Calculated properties

Compound	System	Theory	Remark	Result
orthorhombic (Pca2_1) HfO2(001) ferroelectric capacitor with B-terminated TiB2(0001) electrodes at zero bias	single-domain slab with 8 cation planes, TiB2 in the AlB2 structure strained to fit it, atomically abrupt interfaces, polarization measured from the cubic fluorite structure	PBEsol on r2SCAN+rVV10 geometries	the same calculation in r2SCAN+rVV10 missed its lab check; includes any change in the interface's bonding	electron barrier change ΔΦ_n upon polarization switching (away from the electrode minus toward it) -0.80 eV
short-circuited WSi2(110)/wurtzite ZnO(0001)/WSi2(110) capacitor	thickness of 8 cation monolayers, tetragonal WSi2 clamped to the film in plane, abrupt single-domain approximation	RPBE on r2SCAN+rVV10 geometries	the same calculation in r2SCAN+rVV10 missed its lab check; the electrode is strained by up to 5.8%; carriers spilled into the film in r2SCAN+rVV10, so barriers and fields reflect a pinned band edge, not the interface; includes any change in the interface's bonding	electron barrier change ΔΦ_n upon polarization switching (away from the electrode minus toward it) -1.02 eV
orthorhombic (Pca2_1) Hf0.5Zr0.5O2(001) ferroelectric capacitor with Ta-terminated TaN(111) electrodes at zero bias	8 cation planes thick, ordered alloy, rock-salt TaN strained to fit the film, abrupt single-domain model, polarization counted from cubic fluorite, with 1/2 O removed and 1/2 F added for each outermost cation at its top interface, at the top electrode	r2SCAN+rVV10	this method missed its lab check; an electrode reconstructed; includes any change in the interface's bonding	electron barrier change ΔΦ_n upon polarization switching (away from the electrode minus toward it) -0.37 eV; effective screening length λ_eff -0.026 Å
metal-ferroelectric-metal stack of (001)-oriented P4mm PbTiO3 and Fe(001) electrodes at zero bias	17 cation-containing layers, PbO facing the electrodes, body-centred cubic Fe strained into registry with the film, atomically abrupt, monodomain	PBEsol on r2SCAN+rVV10 geometries	the same calculation in r2SCAN+rVV10 missed its lab check; carriers spilled into the film in r2SCAN+rVV10, so barriers and fields reflect a pinned band edge, not the interface; electrons in the film probably pin an interface's barrier; includes any change in the interface's bonding	electron barrier change ΔΦ_n upon polarization switching (away from the electrode minus toward it) 0.61 eV
MFM capacitor at V = 0 (film: Pca21 Hf0.5Zr0.5O2 (001), both electrodes: W (110))	8 cation planes thick, ordered alloy, bcc W strained to fit the film, single domain, polarization counted from cubic fluorite, with Sn in place of all the outermost cations at its top interface, at the top electrode	RPBE on r2SCAN+rVV10 geometries	the same calculation in r2SCAN+rVV10 missed its lab check; an interface reacted; includes any change in the interface's bonding	electron barrier change ΔΦ_n upon polarization switching (away from the electrode minus toward it) -0.10 eV
hexagonal wurtzite Al0.86B0.14N(0001) slab between the Ti-terminated (111) surfaces of two TiN electrodes shorted together	t = 8 cation layers, cation-ordered alloy (minority species in zigzag chains), TiN (B1) strained to lattice-match the film, monodomain state	PBEsol with a finer k-mesh on r2SCAN+rVV10 geometries	the same calculation in r2SCAN+rVV10 missed its lab check; an interface reacted; includes any change in the interface's bonding	electron barrier change ΔΦ_n upon polarization switching (away from the electrode minus toward it) -0.40 eV